Calculated properties

cubic PtFe3 [Fm-3m, no. 225] was studied in r2SCAN meta-GGA, where its E_form equals -0.2 eV/atom.